Within TPSSh, Rb<sub>2</sub>Sr<sub>4</sub>Bi<sub>2</sub>O<sub>9</sub>F (Cm, No. 8) (long dopant–dopant distance) is found to have a calculated ε(lowest unoccupied) − ε(highest occupied) of 1.284 eV.

Within hybrid DFT (HSE06), a neutral missing cobalt atom in CoIn<sub>2</sub>O<sub>4</sub> (cobalt indate) (Fd-3m, No. 227) (28 atoms per supercell) is found to have a calculated ε(lowest unoccupied) − ε(highest occupied) of 0.000 eV, a M<sub>tot</sub> per cell of 11 μ_B and a largest single-site spin moment (m<sub>max</sub>) of 3.090 μ_B.

In8As7Sb (R3) was studied in r2SCAN+D4 (remark: doubtful: the k-points may have missed a band edge, or a crossing of bands), where its calculated ε(lowest unoccupied) − ε(highest occupied) equals 0.021 eV.

Within DFT-LDA, a neutral missing gallium atom (site 1 of 4) in ordered GaTe<sub>0.25</sub>S<sub>0.75</sub> (P3m1, No. 156) (32 atoms per supercell) is found to have a calculated ε(lowest unoccupied) − ε(highest occupied) of 0.000 eV.

Molybdenum on the rhenium site in ReO<sub>2</sub>F<sub>3</sub> (rhenium dioxide trifluoride) (P2<sub>1</sub>/c, No. 14) (1 out of 8) was studied in r2SCANh, where its calculated ε(lowest unoccupied) − ε(highest occupied) equals 2.873 eV, its M<sub>tot</sub> per cell equals 1 μ_B and its largest single-site spin moment (m<sub>max</sub>) equals 0.789 μ_B.

Within DFT-LDA, manganese on the copper site in stannite-type CZTSe (1 out of 8) (remark: doubtful: the moment doesn't fit the electron count, so bands are partly filled on this k-mesh) is found to have a calculated ε(lowest unoccupied) − ε(highest occupied) of 0.000 eV.

Bi substituting for Te in Hg4S2SeTe (I-42m) (1 in 4) was studied in hybrid DFT (HSE06) (remark: doubtful: the moment doesn't fit the electron count, so bands are partly filled on this k-mesh), where its calculated ε(lowest unoccupied) − ε(highest occupied) equals 0.000 eV, its M<sub>tot</sub> per cell equals 0.750 μ_B and its largest single-site spin moment (m<sub>max</sub>) equals 0.226 μ_B.

Al substituting for Ge in InGeO3 (P-31m) (1 in 6) was studied in hybrid DFT (HSE06), where its calculated ε(lowest unoccupied) − ε(highest occupied) equals 1.321 eV, its M<sub>tot</sub> per cell equals 1 μ_B and its largest single-site spin moment (m<sub>max</sub>) equals 0.239 μ_B.

Si substituting for Sn in CdSnPSb (P1) (1 in 10) was studied in rev-vdW-DF2, where its calculated ε(lowest unoccupied) − ε(highest occupied) equals 0.000 eV.

Nitrogen on the oxygen site (site 3 of 3) in beta-lithium phosphate (1 out of 16) was studied in DD-r2SCANH, where its calculated ε(lowest unoccupied) − ε(highest occupied) equals 5.608 eV, its M<sub>tot</sub> per cell equals 1 μ_B and its largest single-site spin moment (m<sub>max</sub>) equals 0.589 μ_B.

Bismuth on the antimony site (site 5 of 7) in In<sub>4</sub>Al<sub>3</sub>Sb<sub>7</sub> (Cm, No. 8) (1 out of 21) was studied in AM05, where its calculated ε(lowest unoccupied) − ε(highest occupied) equals 0.196 eV.

Within hybrid DFT (HSE06), tungsten on the niobium site in Nb<sub>3</sub>Al<sub>2</sub>C (P4<sub>1</sub>32, No. 213) (1 out of 12) is found to have a calculated ε(lowest unoccupied) − ε(highest occupied) of 0.000 eV.

A neutral missing oxygen atom in a sheet of VOF<sub>3</sub> (vanadium oxytrifluoride) (40 atoms per supercell) was studied in HISS, where its calculated ε(lowest unoccupied) − ε(highest occupied) equals 3.208 eV and its M<sub>tot</sub> per cell equals 2 μ_B.

Within GFN1-xTB (tight binding), CoSi<sub>31</sub> (P1, No. 1) (long dopant–dopant distance) is found to have a calculated ε(lowest unoccupied) − ε(highest occupied) of 0.000 eV.

Ba2Ag2AsSb (P-6m2) was studied in MS-B86bl, where its calculated ε(lowest unoccupied) − ε(highest occupied) equals 0.000 eV.

Neutral interstitial copper in Pb<sub>4</sub>SnS<sub>5</sub> (C2/m, No. 12) (30 atoms per supercell) was studied in DFT-LDA, where its calculated ε(lowest unoccupied) − ε(highest occupied) equals 0.000 eV.

Within SG4, Al substituting for Si (site 7 of 7) in Sn3Ge2Si7 (P3m1) (1 in 21) is found to have a calculated ε(lowest unoccupied) − ε(highest occupied) of 0.000 eV.

In substituting for Zn (next to 1 Se and 3 Te) in HgZn3SeTe3 (Amm2) (1 in 12) was studied in AM05, where its calculated ε(lowest unoccupied) − ε(highest occupied) equals 0.000 eV.

Antimony on the hafnium site in MgV<sub>2</sub>HfO<sub>6</sub> (R3, No. 146) (1 out of 4) was studied in hybrid DFT (HSE06), where its calculated ε(lowest unoccupied) − ε(highest occupied) equals 1.065 eV, its M<sub>tot</sub> per cell equals 17 μ_B and its largest single-site spin moment (m<sub>max</sub>) equals 2.214 μ_B.

Within hybrid DFT (HSE06), tin on the antimony site (site 3 of 4) in In<sub>3</sub>AlAs<sub>2</sub>Sb<sub>2</sub> (Cm, No. 8) (1 out of 8) is found to have a calculated ε(lowest unoccupied) − ε(highest occupied) of 0.000 eV.

A neutral Zn vacancy (site 5 of 5) in Cd5Zn5S8Se2 (Cm) (40-atom cell) was studied in B1WC, where its calculated ε(lowest unoccupied) − ε(highest occupied) equals 0.000 eV.

Zinc on the aluminum site in Al<sub>2</sub>SiS (I-42d, No. 122) (1 out of 32) was studied in hybrid DFT (HSE06), where its calculated ε(lowest unoccupied) − ε(highest occupied) equals 0.753 eV, its M<sub>tot</sub> per cell equals 1 μ_B and its largest single-site spin moment (m<sub>max</sub>) equals 0.109 μ_B.

Within DD-r2SCANH, ruthenium on the vanadium site in ScVO<sub>4</sub> (scandium vanadate) (C2/c, No. 15) (1 out of 4) is found to have a calculated ε(lowest unoccupied) − ε(highest occupied) of 2.099 eV, a M<sub>tot</sub> per cell of 1 μ_B and a largest single-site spin moment (m<sub>max</sub>) of 0.675 μ_B.

Indium on the mercury site (site 1 of 2) in ordered Cd<sub>0.25</sub>Hg<sub>0.75</sub>Te (Amm2, No. 38) (1 out of 12) was studied in hybrid DFT (HSE06), where its calculated ε(lowest unoccupied) − ε(highest occupied) equals 0.000 eV.